1. L12 AuCu₃ in Pm-3m, point defect Mn(Au), 1 in 8: r²SCAN lattice parameter a 3.728 Å, mean dopant-site bond length (CN = 12) 2.603 Å, lattice volume change on a per-atom basis -0.667 %
2. monoclinic Zr₆TiC₇ in C2/m: r²SCAN lattice parameter a 5.716 Å, unit-cell edge length b 3.300 Å, lattice parameter c 18.90 Å
3. orthorhombic Ba₂Ag₄Bi₃Sb in C222: GGA-PBEsol lattice parameter a 6.924 Å, unit-cell edge length b 6.963 Å, lattice parameter c 11.54 Å
4. tetragonal Y₂PdAg in P4/mmm: r²SCAN lattice parameter a 3.547 Å, lattice parameter c 7.191 Å, theoretical density 7.198 g cm⁻³, average nearest-neighbor distance 3.059 Å, smallest interatomic separation 3.032 Å